Simulation summary

[DFT (r2SCAN)] hcp-Ru STGB (11-21)[1-100] with Pt solute, substituting for Ru 3.2 Å from the boundary plane, one solute atom per 0.84 nm² (remark: this method missed its lab check): segregation energy ΔE_seg from a bulk Ru substitutional site (negative if bound) = 0.02 eV